DFT results

## Pd3Pt4In [I4/mmm]
r2SCAN results
indium electric field gradient (Vzz): -2.42 ×10²¹ V/m²
η of the EFG at In: 0.00
In NQCC (absolute value): 45.1 MHz
highest nuclear quadrupole resonance frequency of indium: 7.52 MHz

## Ti6Mn5Fe [Immm]
r2SCAN results
average Bader volume per Ti atom: 10.5 Å³
average Bader volume per Mn atom: 17.0 Å³
average Bader volume per Fe atom: 17.3 Å³

## TlEuMo2O8 [P4/nnc]
r2SCAN results
elastic constant C11: 77.4 GPa
elastic constant C12: 26.5 GPa
elastic constant C13: 42.0 GPa
elastic constant C33: 106 GPa
elastic constant C44: 38.3 GPa
elastic constant C66: 26.3 GPa

## CaIrO3-type Al2O3
r2SCAN with spin–orbit coupling results
energy separation of the spin-split valence bands: 0.00 meV
valence-band spin-splitting strength αv: 0.00 eV Å
conduction-band spin splitting: 0.00 meV
spin-splitting coefficient α for conduction electrons: 0.00 eV Å